compound; symmetry; system; theory; remark; result
monoclinic ZrO2; P21/c; Si_Zr–Nb_Zr center, charge 0, spin 1/2, about C1 symmetry, nucleus: O with 1 Si at 1.68 Å, 2 Zr at 2.36 to 2.82 Å and 1 Nb at 2.51 Å, 2.51 Å from the atom with the most spin; DD-PBE0 on HSE06 geometries; -; "isotropic hyperfine interaction with the oxygen-17 nucleus -2.92 MHz; electron–nuclear dipolar coupling constant T for ¹⁷O (A∥ = A_iso + 2T) -1.51 MHz; ¹⁷O quadrupole coupling constant -5.21 MHz; atomic spin population (Voronoi partitioning) 0.014 electrons"
α-Al2O3; R-3c; Ga on Al's site next to La on Al's site, charge +2, spin 1, about C1 symmetry, nucleus: O with 2 Al at 1.89 to 1.94 Å, 1 Ga at 1.94 Å, 1 O at 2.17 Å and 1 La at 2.23 Å, 2.17 Å from the atom with the most spin; DD-PBE0 on HSE06 geometries; -; "isotropic hyperfine interaction with the oxygen-17 nucleus -32.8 MHz; electron–nuclear dipolar coupling constant T for ¹⁷O (A∥ = A_iso + 2T) -23.0 MHz; ¹⁷O quadrupole coupling constant -3.80 MHz; atomic spin population (Voronoi partitioning) 0.265 electrons"
HfO2; Pca21; Si on Hf's site next to a vacancy of O, charge -3, spin 1/2, on the O site with 3 Hf at a mean 2.10 Å, about C1 symmetry, nucleus: O with 4 Hf at 2.14 to 2.23 Å, 3.47 Å from the atom with the most spin; r2SCAN on HSE06 geometries; "the electron may be partly the host's own; in a test radical the isotropic part was over 25% off the all-electron value"; "isotropic hyperfine interaction with the oxygen-17 nucleus -18.0 MHz; electron–nuclear dipolar coupling constant T for ¹⁷O (A∥ = A_iso + 2T) -5.30 MHz"
ordered Hf0.5Zr0.5O2; Pc; Sc_Hf–La_Hf center, polar orthorhombic phase, Hf and Zr in alternate (001) planes, charge -1, spin 1/2, about C1 symmetry, nucleus: O with 2 Hf at 2.05 to 2.15 Å and 1 Zr at 2.15 Å, 4.55 Å from the atom with the most spin; PBEsol on HSE06 geometries; this charge is never the stable one; "isotropic hyperfine interaction with the oxygen-17 nucleus -3.60 MHz; electron–nuclear dipolar coupling constant T for ¹⁷O (A∥ = A_iso + 2T) -7.58 MHz; ¹⁷O quadrupole coupling constant 1.09 MHz; atomic spin population (Voronoi partitioning) 0.048 electrons"
MgO; -; Va_O–B_Mg center, charge +2, spin 1/2, about Cs symmetry, nucleus: O with 6 Mg at 2.07 to 2.15 Å, 3.69 Å from the atom with the most spin; DD-PBE0 on HSE06 geometries; -; "isotropic hyperfine interaction with the oxygen-17 nucleus -18.4 MHz; electron–nuclear dipolar coupling constant T for ¹⁷O (A∥ = A_iso + 2T) -2.91 MHz; ¹⁷O quadrupole coupling constant -0.54 MHz; atomic spin population (Voronoi partitioning) 0.019 electrons"
beta-Ga2O3; C2/m; Mg on Ga's site next to N on O's site, charge +3, spin 1/2, on the O site with 3 Ga at a mean 1.91 Å and the Ga site with 6 O at a mean 2.00 Å, about C1 symmetry, nucleus: O with 1 N at 1.34 Å, 1 Ga at 1.98 Å and 1 Mg at 2.17 Å, 1.34 Å from the atom with the most spin; r2SCAN on HSE06 geometries; in a test radical the isotropic part was over 25% off the all-electron value; "isotropic hyperfine interaction with the oxygen-17 nucleus -31.7 MHz; electron–nuclear dipolar coupling constant T for ¹⁷O (A∥ = A_iso + 2T) -27.2 MHz"
zircon-type HfSiO4; -; Y_Hf–F_O center, charge +1, spin 1/2, about Cs symmetry, nucleus: O with 1 Si at 1.60 Å and 2 Hf at 2.14 to 2.30 Å, 2.66 Å from the atom with the most spin, mean of 2 alike; HSE06; -; "isotropic hyperfine interaction with the oxygen-17 nucleus -3.41 MHz; electron–nuclear dipolar coupling constant T for ¹⁷O (A∥ = A_iso + 2T) -10.5 MHz; atomic spin population (Voronoi partitioning) 0.059 electrons; s-orbital spin population in the atom's PAW sphere 0.001 electrons; local p-channel spin population (PAW-sphere projection) 0.053 electrons"